r²SCAN predicts that CoNi3Ge2Si2 [Pm] has a DOS within ~0.2 eV of E_F of 0.276 states/eV per atom.
LDA predicts that PtAgGa4 [P4/mmm] has a DOS within ~0.2 eV of E_F of 0.385 states/eV per atom.